Simulation summary

The reaction O-H* + Hf(NMe2)4 → O-Hf(NMe2)3* + HNMe2 (first ligand exchange) on hydroxylated β-Ga2O3(010), with 5.8 terminal OH and 5.8 bridging OH per nm² (1.37 nm² cell) was studied in HSE06-D3(BJ)//r2SCAN+rVV10 (remark: not checked against measurements), where its reaction energy (from the separated reactants to the separated products, at the best site found) equals -2.35 eV.

The reaction [S]* + Hf(NMe2)4 → NMe2* + [S]Hf(NMe2)3* (Hf(NMe2)4 = tetrakis(dimethylamido)hafnium) at a full inhibitor layer of butanethiol (bound by BuSH → C4H9* + S* + ½ H2; 2.7 per nm²) on bare W(110) slab (1.48 nm² cell) was studied in r2SCAN+rVV10 (remark: not checked against measurements; the separated products may be too high), where its reaction energy (from the separated reactants to the separated products) equals 3.75 eV.

The reaction HfCp2Cl2 → C10H9Cl2Hf* + H* (by C-H scission, with the H going to the surface's N; HfCp2Cl2 = dichlorobis(cyclopentadienyl)hafnium) on clean (100) surface of TiN (1.16 nm² cell) was studied in optB88-vdW//r2SCAN+rVV10 (remark: not checked against measurements), where its reaction energy (from the separated reactants to the adsorbed products) equals -0.65 eV.

The reaction Si-OH + HCl → Si-Cl + H2O of one molecule with one Si-OH bond in amorphous SiO2 network averaging 1/6 OH group per Si atom (model stoichiometry Si36O75H6) (at one 1.62 Å bond picked as typical, with the attacked Si bonded to 4 O, and the leaving O to 1 H and 1 Si at an angle of 122° to the bond) was studied in r2SCAN on r2SCAN+rVV10 geometries (remark: the same calculation in r2SCAN+rVV10 missed its lab check on reaction energies; the glass is a bond-switching model), where its reaction energy (from the free gas and the empty glass, with the by-product removed to the gas, negative if favourable) equals 0.43 eV.

Within rev-vdW-DF2, the step Nb(CH3O)5* + H* → Nb(CH3O)4* + CH3OH* on NbSi2(10-12) with Si termination (remark: this method puts whole depositions too far uphill) is found to have a reaction energy (each species adsorbed separately) of 0.79 eV.

The reaction Si-CH3 + NH3 → Si-NH2 + CH4 of one molecule with one Si-CH3 bond in hydrogenated amorphous silicon carbide (a-SiC:H, 42 at.% H, Si40C44H60 cell) (at one 1.87 Å bond picked for a low transition state, with the attacked Si bonded to 1 H and 3 C, and the leaving C to 3 H and 1 Si at angles of 107°, 112° and 114° to the bond) was studied in PBE0-D3(BJ) on r2SCAN+rVV10 geometries (remark: the same calculation in r2SCAN+rVV10 missed its lab check on reaction energies; the glass is a bond-switching model), where its reaction energy (from the free gas and the empty glass, with the by-product removed to the gas, negative if favourable) equals -0.56 eV.

the reaction Ru(CH3)Cp(CO)2* → Ru(CH3)Cp(CO)* + CO* on Ru(0001) was studied in RPBE//rev-vdW-DF2 (remark: this method puts whole depositions too far uphill), where its reaction energy (each species adsorbed separately) equals -0.80 eV.

The reaction O-H* + ZrCl4 → O-ZrCl3* + HCl on amorphous SiO2 surface with an OH density of 4.1 nm⁻² (1.45 nm² cell) was studied in ωB97M-V//r2SCAN+rVV10 (remark: not checked against measurements; one patch of a glass that a learned potential made; the slab has a lower form), where its reaction energy (from the separated reactants to the adsorbed products) equals -1.14 eV, its reaction energy (from the separated reactants to the separated products) equals -0.66 eV and its desorption energy of the gaseous product equals 0.48 eV.

Within r2SCAN+rVV10//rev-vdW-DF2, the reaction H2* → 2 H* on Si-terminated tetragonal MoSi2(112) precovered with 14.5 O per nm² (1.24 nm² cell) (remark: not checked against measurements; the surface itself rearranges; the layer has a lower arrangement that the search missed; may include a further rebuilding of the surface) is found to have a reaction energy (each species adsorbed separately) of -1.04 eV.

Within r2SCAN on r2SCAN+rVV10 geometries, the reaction Si-O + H2O → Si-OH + H-O of one molecule with one Si-O bond in a-Al2SiO5 (at one 1.61 Å bond picked as typical, with the attacked Si bonded to 4 O, and the leaving O to 2 Si at an angle of 144° to the bond) (remark: the same calculation in r2SCAN+rVV10 missed its lab check on reaction energies; a learned potential made the glass; the search is unsure in glasses with a metal) is found to have a reaction energy (from the free gas and the empty glass, negative if favourable) of 0.52 eV.

Within r2SCAN+rVV10//rev-vdW-DF2, the reaction of adsorbed AlH(CH3)2Cl with adsorbed TiCl3 to give adsorbed Ti(CH3)Cl3 and adsorbed AlH(CH3)Cl on Al-terminated γ-TiAl(110) (remark: this method puts whole depositions too far uphill; a bond is so stretched that an adsorbate may be little more than its pieces; the energy of spin polarization is rev-vdW-DF2's; the slab's lower magnetic state isn't used) is found to have a reaction energy (each species adsorbed separately) of -0.40 eV.

Within HSE06-D3(BJ)//r2SCAN+rVV10, the reaction PH2(tBu) → PH(tBu)* + H* (PH2(tBu) = (tert-butyl)phosphine) on amorphous HfO2 surface with an OH density of 6.7 nm⁻² (1.19 nm² cell) (remark: not checked against measurements; one patch of a glass that a learned potential made) is found to have a reaction energy (from the separated reactants to the adsorbed products) of 0.54 eV.

Within RPBE//rev-vdW-DF2, the reaction Rh(Me-amd)(CO)2* → Rh(CH3NC(CH3)NCH2)(CO)2* + H* on Rh(111) (Me-amd: N,N'-dimethylacetamidinate) (remark: this method puts whole depositions too far uphill; a bond is so stretched that an adsorbate may be little more than its pieces; a ligand is bound by another atom than usual) is found to have a reaction energy (each species adsorbed separately) of 0.11 eV.

Within optB88-vdW//rev-vdW-DF2, the detachment of N(CH3)2 from the Mo center of Mo(N(CH3)2)(NH2)* yielding Mo(NH2)* and N(CH3)2* on the Mo/N termination of β-Mo2N(001) (remark: this method puts whole depositions too far uphill) is found to have a reaction energy (each species adsorbed separately) of 1.05 eV.

The reaction PhCOOH → C7H5O2* + H* (by O-H scission; PhCOOH = benzoic acid) on bare Cu(111) slab (0.88 nm² cell) was studied in optB88-vdW//r2SCAN+rVV10 (remark: not checked against measurements), where its reaction energy (from the separated reactants to the adsorbed products, with the surface annealed) equals -0.88 eV.

Within r2SCAN+rVV10, the reaction Si-C + HF → Si-F + H-C of one molecule with one Si-C bond in hydrogenated amorphous silicon carbonitride (SiCN:H) with 39% H (modelled as Si36N22C28H54) (at one 1.89 Å bond picked as typical, with the attacked Si bonded to 3 N and 1 C, and the leaving C to 2 H and 2 Si at angles of 107°, 110° and 115° to the bond) (remark: this method missed its lab check on reaction energies; the glass is a bond-switching model) is found to have a reaction energy (from the free gas and the empty glass, negative if favourable) of -0.56 eV.